## Li5Ni5O12Sn2 (space group C2, #5)
r²SCAN+U results
crystal density: 5.63 g cm⁻³
energy relative to competing phases: 16 meV atom⁻¹

## MoTaTi (space group I4mm, #107)
DFT-r2SCAN results
crystal density: 10.75 g cm⁻³
energy relative to competing phases: 65 meV atom⁻¹
atomization energy per atom: 6.13 eV/atom
N(E_F): 1.37 per eV per atom

## zircon gadolinium orthovanadate
DFT-r2SCAN results
crystal density: 5.48 g cm⁻³
energy relative to competing phases: -211 meV atom⁻¹
atomization energy per atom: 6.59 eV/atom
measured: density 5.48 g/cm³ (zircon, single crystal)

## AlNdO4Sr (space group I4mm, #107)
r²SCAN+rVV10 results
crystal density: 6.26 g cm⁻³
energy relative to competing phases: -1 meV atom⁻¹

## MgNi2Sn (space group Fm-3m)
DFT-r2SCAN results
crystal density: 7.58 g cm⁻³
energy relative to competing phases: 14 meV atom⁻¹
atomization energy per atom: 3.80 eV/atom
N(E_F): 0.48 per eV per atom

## Ga3Mg2Mn (space group Cmcm, #63)
DFT-r2SCAN results
crystal density: 5.11 g cm⁻³
energy relative to competing phases: -10 meV atom⁻¹
atomization energy per atom: 2.73 eV/atom
N(E_F): 0.32 per eV per atom

## InPb4Te5 (space group I4/mmm, #139)
r²SCAN+rVV10 results
crystal density: 7.87 g cm⁻³
energy relative to competing phases: 27 meV atom⁻¹
atomization energy per atom: 3.21 eV/atom
N(E_F): 0.13 per eV per atom

## Bi2FeY6 (space group P-62m, #189)
DFT-r2SCAN results
crystal density: 6.52 g cm⁻³
energy relative to competing phases: 8 meV atom⁻¹
atomization energy per atom: 4.28 eV/atom
N(E_F): 0.62 per eV per atom